Sc3Ge7 in #65, (110) surface plane, outermost layer half a plane of Ge, subsurface Ge and Sc; r2SCAN; work function: 4.2 eV
Zr3TiO8 in I-42m, F on O's site, site 8i at 0.21 0.21 0.16, in the growth that favours it most; r2SCAN with HSE06 band edges (remark: further charges may be stable); formation energy with Fermi level in mid gap: -0.96 eV